Q: What does DFT (r2SCAN) give for YScN2 in P4/mmm (1 + 1 superlattice) (remark: doubtful)?
A: The mean electron effective mass is 0.23 m_e.